Calculated properties

NiCl2, freestanding sheet, in the ZnCl2 lattice
functional: MACE-MPA-0+D3(BJ) (machine-learned potential)
remark: without LO-TO splitting
highest zone-center phonon: 256 cm⁻¹

Sn3SSe5, freestanding sheet
functional: WC
calculated smallest direct gap: 1.136 eV

Ag5Cr8O16 (No. 2)
functional: DFT (r2SCAN)
magnetic moment: 0.7 μB per atom

K2CoTiO4 (Pmm2), at 8 GPa
functional: DFT-PBEsol
remark: doubtful
magnetic moment: 0.0 μB per atom

CdLa2Ge (No. 38)
functional: DFT-PBEsol
remark: doubtful: it includes the strain energy of another functional's geometry
formation energy: -0.5 eV per atom

In3Ag3Li2 (No. 8)
functional: PET-OMAD-S (machine-learned potential)
volume: 18 Å³ per atom

ZrSiC2 (No. 186)
functional: revPBE
calculated smallest direct gap: 0.510 eV

PbSeO3, freestanding sheet, biaxially strained in plane by +1.5%
functional: PET-OMat-S (machine-learned potential)
energy relative to the unstrained cell: 1.384 meV/atom
mean in-plane stress, positive in tension: 0.344 N/m

Ta3Al3N8 (No. 6), -0.75% biaxial strain parallel to (001)
functional: DFT-PBEsol
longest distance from N to its first shell of neighbours: 2.170 Å
strain normal to the (001) plane: 0.730 %

Sn2CGe (R3m), +0.75% biaxial strain in the (0001) plane
functional: revPBE
density of states within about 0.2 eV of the Fermi level: 0.173 states/eV per atom

PbHgSeTe (No. 160)
functional: PBE+D3(BJ)
remark: without LO-TO splitting
highest zone-center phonon: 152 cm⁻¹

PtRh3 (No. 44)
functional: DFT-PBEsol
volume: 14 Å³ per atom

ordered Ta0.5Nb0.5C (No. 187)
functional: DFT-PBEsol
density: 9.589 g/cm³
mean distance to the nearest neighbour: 2.124 Å
lattice constant a: 3.678 Å
lattice constant c: 4.402 Å
mean distance from the C site to its 4 nearest neighbours: 2.143 Å

InGaSTe (Pm)
functional: PET-OMat-S (machine-learned potential)
formation energy: -0.4 eV per atom

TiTaN (No. 129), (100)-plane biaxial strain: +1%, cell clamped out of plane
functional: DFT (r2SCAN)
density of states within about 0.2 eV of the Fermi level: 0.799 states/eV per atom
energy relative to the unstrained cell: 4.010 meV/atom
mean in-plane stress, positive in tension: 4.850 GPa

SnTiS3Se (No. 156), +1.6% biaxial strain parallel to (0001)
functional: MACE-MPA-0+D3(BJ) (machine-learned potential)
lowest optical phonon at the zone centre (negative if imaginary): 28.53 cm⁻¹

Sn (No. 194)
functional: DFT (LDA)
remark: without LO-TO splitting
highest zone-center phonon: 197 cm⁻¹
measured: Sn (β-Sn, I41/amd): highest zone-centre phonon = 126.6 cm⁻¹ (Γ5 mode, zero-pressure value of fit to pressure data, Raman spectroscopy)

WTi (No. 123)
functional: DFT-PBE
lattice constant a: 2.685 Å
lattice constant c: 4.587 Å
density: 11.64 g/cm³
mean distance to the nearest neighbour: 2.685 Å
shortest distance from W to another atom: 2.685 Å

HfSeS (No. 164), -1.5% biaxial strain parallel to (0001)
functional: PET-OMat-S+D3(BJ) (machine-learned potential)
energy relative to the unstrained cell: 4.705 meV/atom
mean in-plane stress, positive in tension: -2.277 GPa

In3ScO6 (No. 146), +0.8% biaxial strain parallel to (0001)
functional: DFT-PBE
lattice constant a: 5.553 Å
lattice constant c: 14.56 Å
density: 6.219 g/cm³
mean distance to the nearest neighbour: 2.131 Å
shortest distance from Sc to its first shell of neighbours: 2.094 Å
longest distance from Sc to its first shell of neighbours: 2.213 Å

AlB2N3 (No. 8), P = 2 GPa
functional: rev-vdW-DF2
longest distance from Al to its first shell of neighbours: 1.983 Å
change in volume: -2.599 %

NaAg2PS4 (I-42m), -1.2% uniaxial strain along [001]
functional: HSE06@PBE
calculated smallest direct gap: 3.236 eV

W2Ta3C5 (No. 139), +1.6% biaxial strain parallel to (001)
functional: DFT-PBEsol
density of states within about 0.2 eV of the Fermi level: 0.396 states/eV per atom

Al2NP (No. 156)
functional: PET-OMAD-S (machine-learned potential)
remark: without LO-TO splitting
highest zone-center phonon: 720 cm⁻¹